DFT results

[r²SCAN] hexagonal LaAg₃Zn₂ (P6/mmm), same cell size and shape as LaPt₃Zn₂: mean nearest-neighbor separation = 2.674 Å, mean distance d_avg of the 8 nearest atoms from the Ag site = 2.680 Å